Calculated properties

anti-ReO3 copper(I) nitride, using the r²SCAN-relaxed structure by G0W0@r2SCAN, plus r2SCAN's shift by spin-orbit coupling → computed band-gap energy 0.68 eV; vs lab value: band gap 1.75 eV
Pd₆RhNi [P4/mmm, tetragonal] by DFT (r2SCAN) → worst-axis resistivity scaling figure of merit ρ0 × λ 13.2 ×10⁻¹⁶ Ω m², transport spin polarisation 25 %
SnCu₆O₈ [Fm3̄m, cubic] by DFT (r2SCAN) → single-axis rms displacement u_rms (Cu, 0 K) 0.040 Å, single-axis rms displacement u_rms (Sn, 0 K) 0.031 Å, single-axis rms displacement u_rms (O, 0 K) 0.053 Å
GaCaGe [P6₃/mmc, hexagonal], p-type conduction by HSE06 + SOC → thermoelectric power at 300 K and a carrier density of 1e+21 cm⁻³ -6 μV/K